[GGA-PBE] Ba2 Co3 O8 Zr2 (space group I4/mmm): DOS near E_F (about ±0.4 eV) = 0.509 states/eV per atom, spin polarization P close to the Fermi level = -43.72 %
[DFT-LDA] Al1 As1 Ga3 N2 P1 (space group Cm), (010) biaxial strain, ε = -0.75%: average volume per atom = 15.2 Å³/atom
[MACE-MPA-0 (machine-learned potential)] Ag2 Au1 Sn1 (space group Amm2): formation enthalpy = -0.05 eV atom⁻¹
[HSE06@PBE] MgZn4O5 (space group P3m1), P3m1 order with 20% unlike pairs: calculated band gap = 2.77 eV; vs expt.: Zn0.8Mg0.2O (alloy, wurtzite, P63mc): optical gap = 3.75 eV (film, 300 K, nominal composition, Mg fraction 0.1725 by EDX, Tauc plot of absorption)
[rSCAN] TaInPI, sheet: DOS near E_F (about ±0.2 eV) = 0.585 states/eV per atom
[r²SCAN] PdSi (palladium monosilicide) (space group P4/nmm): crystal density = 7.852 g/cc, avg. NN distance r_NN = 2.449 Å, lattice constant a = 3.375 Å, length of lattice vector c = 4.993 Å, average of the 6 shortest interatomic distances from the Pd site = 2.527 Å; vs expt.: PdSi (MnP type, Pnma): density = 7.693 g/cm³ (X-ray density)
[r²SCAN] HfN (hafnium nitride) (space group Fm-3m), in the TiN lattice: DOS near E_F (about ±0.2 eV) = 0.236 states/eV per atom, average electron speed at the Fermi level = 13.16 10⁵ m/s, VRH shear modulus G = 267.1 GPa, E_VRH = 698.6 GPa, stiffness matrix element C11 = 1366 GPa, stiffness matrix element C12 = 225.8 GPa; vs expt.: unstrained HfN (cubic, Fm-3m): shear modulus = 202 GPa; unstrained HfN (fcc, Fm-3m): Young's modulus = 530 GPa
[PW91] PdPt3SiGe3 (space group Pm): DOS near E_F (about ±0.2 eV) = 0.248 states/eV per atom